[PET-OMat-S (machine-learned potential)] rhombohedral Y2VIr3 in R-3m: bulk modulus B0 = 168 GPa
[SevenNet-0 (machine-learned potential)] MoRu3Co2 in P-6m2: bulk modulus B0 = 249 GPa
[PET-MAD-S 1.6 (machine-learned potential)] tetragonal Ti2VAu in P42/mmc: bulk modulus B0 = 146 GPa
[DFT (PBEsol)] triclinic Li2Ca2BrCl5 in P1: bulk modulus B0 = 27 GPa
[PET-OMat-S (machine-learned potential)] rhombohedral AuGePSe in R3m: bulk modulus B0 = 59 GPa
[r2SCAN meta-GGA] orthorhombic Ba2Mg3CdGe4 in C222: bulk modulus B0 = 49 GPa
[PET-OMAD-S (machine-learned potential)] triclinic Ba2SrGa3 in P-1: bulk modulus B0 = 22 GPa
[DFT (PBEsol)] hexagonal Sr3BAsO3 in P63/mmc: bulk modulus B0 = 59 GPa
[DFT (PBEsol)] monoclinic Ca2Al3GaTe8 in Pm: bulk modulus B0 = 30 GPa
[DFT (PBEsol)] hexagonal MoPd5 in P-62m: bulk modulus B0 = 230 GPa
[r2SCAN meta-GGA] orthorhombic GeSi5 in Imm2: bulk modulus B0 = 93 GPa
[MACE-MPA-0 (machine-learned potential)] rhombohedral Ca2AgZn3 in R-3m: bulk modulus B0 = 46 GPa
[DFT (PBEsol)] Sn2SiGe2 in Imm2: bulk modulus B0 = 58 GPa
[Stillinger-Weber (force field)] monoclinic CdZn3Se2Te2 in Cm: bulk modulus B0 = 64 GPa
[r2SCAN meta-GGA] monoclinic CsSiH3 in P21/m: bulk modulus B0 = 11 GPa
[r2SCAN meta-GGA] face-centered cubic Au: bulk modulus B0 = 155 GPa; vs experiment: bulk modulus 171 GPa
[PET-OMat-S (machine-learned potential)] monoclinic Ti4MoWAl6 in C2/m: bulk modulus B0 = 132 GPa
[SevenNet-l3i5 (machine-learned potential)] monoclinic Ga2BAlN3P in Pm: bulk modulus B0 = 142 GPa
[DFT (PBEsol)] tetragonal Ta2W2Ag in I4/mmm: bulk modulus B0 = 222 GPa
[rVV10] trigonal MgIn2SnO6 in P-3m1: bulk modulus B0 = 105 GPa
[PET-OMat-S (machine-learned potential)] monoclinic Fe2Sb2O7 in C2/m (remark: not the ground state; doubtful: it relaxed to a cell whose proportions differ from the given one's by over 8%): bulk modulus B0 = 70 GPa
[DFT (PBEsol)] WPd3 in P63/mmc: bulk modulus B0 = 252 GPa
[SevenNet-0 (machine-learned potential)] Y2In2Se3S3 in P1: bulk modulus B0 = 53 GPa
[PET-MAD-S 1.6 (machine-learned potential)] hexagonal Cu3Ag in P-6m2: bulk modulus B0 = 123 GPa